Crystal  Space group  Case  Theory  Remark  Result
CdPb₂SSe₂  Imm2  -  HSE12s  doubtful  mh* (harmonic average over directions) 0.301 m₀
gadolinium orthoaluminate perovskite(100)  Pnma  5.3 Å thick  DFT (PBEsol)  -  mean nearest-neighbor separation 1.919 Å; vertical distance between the film's topmost and bottommost nuclei 4.499 Å; min. internuclear distance 1.812 Å
Pt₂MnSc(100)  I4/mmm  8.2 Å thick  vdW-DF  -  vacuum work function 3.71 eV
AgSn2Bi  Cmcm  (001) surface, 8.5 Å film  GAM  doubtful  vacuum work function 4.04 eV